Crystal, Case, Method, Remark, Binding energy Eb of the carbon 1s level with respect to the vacuum level of the surface without adsorbates (calibrated to one measured line) [eV]
OH-terminated amorphous SiO2 (4.1 OH nm⁻²), "C atom (in C5H9N2, which has no bond to the surface; bonded to H, C and N; one of 2 alike) of reacted 1,3-dimethylimidazol-2-ylidene (turned into C5H9N2 (with H from the slab, with no bond to the surface)), adsorption density 0.69 nm⁻²", PBEsol ΔSCF on r2SCAN+rVV10 geometries, "its lab check passed, but had no case like this; one small patch, and a learned potential made the glass; the surface is metastable, as it has a lower form; other products may be lower", 292.11